First-principles data

According to DFT (r2SCAN), a self-trapped hole in BaZn2Si2O7 (space group Cmcm) has an E_trap of 0.54 eV, a trap level above the valence band edge of 1.79 eV, an energy cost of the lattice distortion of 1.25 eV and a hopping energy barrier E_hop of 0.11 eV.
At the DFT (r2SCAN) level, a self-trapped electron in Lu4Zr3O12 (space group P1) shows an E_trap of 0.72 eV, an Ec − Et of 1.89 eV and an energy cost of the lattice distortion of 1.17 eV.
According to r2SCAN+rVV10, a small electron polaron in α-MoO₃ (space group Pnma, #62) has an E_trap of 0.24 eV, an Ec − Et of 0.73 eV and an energy cost of the lattice distortion of 0.49 eV.
At the DFT (r2SCAN) level, a self-trapped electron in orthorhombic ZnGeN2 (space group Pna21) (remark: no self-trapped carrier was found) shows an E_trap of 0.00 eV.
According to DFT (r2SCAN), a self-trapped hole in Be2Ge2As3P (space group C2) (remark: no self-trapped carrier was found) has an E_trap of 0.00 eV.
At the r2SCAN+rVV10 level, a small electron polaron in SrLaAsSe (space group R3m, #160) (remark: no self-trapped carrier was found) shows an E_trap of 0.00 eV.
According to DFT (r2SCAN), a self-localized hole in yttrium scandium nitride YSc₂N₃ (space group P3̄m1, #164) (remark: no self-trapped carrier was found) has an E_trap of 0.00 eV.
At the DFT (r2SCAN) level, a small electron polaron in ordered Hf₀.₇₅Zr₀.₂₅O₂ (space group P1, #1) shows an E_trap of 0.44 eV, an Ec − Et of 1.35 eV and an energy cost of the lattice distortion of 0.91 eV.
According to r2SCAN+rVV10, a self-trapped hole in trigonal Te (space group P3121) (remark: no self-trapped carrier was found) has an E_trap of 0.00 eV.
According to r2SCAN+rVV10, a self-localized hole in Tl₂SiS₃ (space group P1̄, #2) has an E_trap of 0.06 eV, a trap level above the valence band edge of 0.73 eV and an energy cost of the lattice distortion of 0.67 eV.
At the DFT (r2SCAN) level, a self-localized hole in zinc tungsten oxide Zn₂WO₄ (space group C2/c, #15) (remark: no self-trapped carrier was found) shows an E_trap of 0.00 eV.
At the DFT (r2SCAN) level, a small electron polaron in BaGeTeO₆ (space group P312, #149) shows an E_trap of 0.48 eV, an Ec − Et of 1.98 eV, an energy cost of the lattice distortion of 1.50 eV and a hopping energy barrier E_hop of 0.41 eV.
According to r2SCAN+rVV10, a small electron polaron in ordered Ga₀.₈Al₀.₂Sb (space group R3m, #160) (remark: no self-trapped carrier was found) has an E_trap of 0.00 eV.
According to DFT (r2SCAN), a self-trapped electron in rutile TiO2 (space group P42/mnm) has an E_trap of 0.10 eV, an Ec − Et of 0.72 eV and an energy cost of the lattice distortion of 0.62 eV.
At the DFT (r2SCAN) level, a self-localized hole in alpha-BiTaO₄ shows an E_trap of 0.42 eV, a trap level above the valence band edge of 1.54 eV, an energy cost of the lattice distortion of 1.12 eV and a hopping energy barrier E_hop of 0.07 eV.
At the r2SCAN+rVV10 level, a small electron polaron in RuC₄O₄ (space group Ibam, #72) shows an E_trap of 0.48 eV, an Ec − Et of 1.26 eV, an energy cost of the lattice distortion of 0.78 eV and a hopping energy barrier E_hop of 0.14 eV.
According to r2SCAN+rVV10, a small electron polaron in Tl₄SiS₄ (space group Cc, #9) (remark: no self-trapped carrier was found) has an E_trap of 0.00 eV.
At the DFT (r2SCAN) level, a self-localized hole in MgZn₂(AsO₄)₂ (space group P2₁/c, #14) shows an E_trap of 0.83 eV, a trap level above the valence band edge of 2.43 eV and an energy cost of the lattice distortion of 1.60 eV.
According to DFT (r2SCAN), a self-localized hole in SrGa₂As₂O₇ (space group R32, #155) (remark: The perfect crystal gains by a distortion that a defect or a carrier set off in another calculation, so it is probably unstable at 0 K, and these numbers are for the undistorted form) has an E_trap of 1.12 eV, a trap level above the valence band edge of 2.54 eV, an energy cost of the lattice distortion of 1.42 eV and a hopping energy barrier E_hop of 0.35 eV.
According to DFT (r2SCAN), a small electron polaron in lead samarium aluminum oxide Pb₂SmAl₃O₈ (space group Pn3̄m, #224) (remark: The perfect crystal gains by a distortion that a defect or a carrier set off in another calculation, so it is probably unstable at 0 K, and these numbers are for the undistorted form) has an E_trap of 0.24 eV, an Ec − Et of 1.35 eV and an energy cost of the lattice distortion of 1.11 eV.
According to DFT (r2SCAN), a small electron polaron in α-SrSiO₃ (remark: no self-trapped carrier was found) has an E_trap of 0.00 eV.
At the DFT (r2SCAN) level, a self-localized hole in tetragonal YPO₄ shows an E_trap of 0.53 eV, a trap level above the valence band edge of 1.69 eV and an energy cost of the lattice distortion of 1.16 eV.
According to DFT (r2SCAN), a self-localized hole in BaZn(CO₃)F₂ (space group P6₃/m, #176) has an E_trap of 1.04 eV, a trap level above the valence band edge of 2.22 eV, an energy cost of the lattice distortion of 1.18 eV and a hopping energy barrier E_hop of 0.22 eV.
At the DFT (r2SCAN) level, a self-localized hole in MgCdSi₂As₄ (space group I4̄, #82) (remark: no self-trapped carrier was found) shows an E_trap of 0.00 eV.
According to r2SCAN+rVV10, a small electron polaron in rubidium magnesium arsenide Rb₂Mg₅As₄ (space group Cmcm, #63) (remark: no self-trapped carrier was found) has an E_trap of 0.00 eV.
According to r2SCAN+rVV10, a self-localized hole in CuGa₂AsTe₂ (space group I4̄m2, #119) (remark: no self-trapped carrier was found) has an E_trap of 0.00 eV.
At the DFT (r2SCAN) level, a small electron polaron in Li₄InAsO₆ (space group C2, #5) shows an E_trap of 0.70 eV, an Ec − Et of 2.70 eV, an energy cost of the lattice distortion of 2.00 eV and a hopping energy barrier E_hop of 0.70 eV.
According to r2SCAN+rVV10, a small electron polaron in silver gallium aluminum telluride Ag₂GaAlTe₄ (space group I4̄, #82) (remark: no self-trapped carrier was found) has an E_trap of 0.00 eV.
At the DFT (r2SCAN) level, a self-trapped electron in YWN3 (space group P21/m) (remark: no self-trapped carrier was found) shows an E_trap of 0.00 eV.
According to DFT (r2SCAN), a small electron polaron in CuInSeS (space group Cc, #9) (remark: no self-trapped carrier was found) has an E_trap of 0.00 eV.
According to r2SCAN+rVV10, a self-trapped electron in Ga2TeSe4 (space group I4/m) has an E_trap of 0.12 eV, an Ec − Et of 0.79 eV and an energy cost of the lattice distortion of 0.67 eV.
According to DFT (r2SCAN), a self-localized hole in ScAlCO (space group P6₃mc, #186) (remark: no self-trapped carrier was found) has an E_trap of 0.00 eV.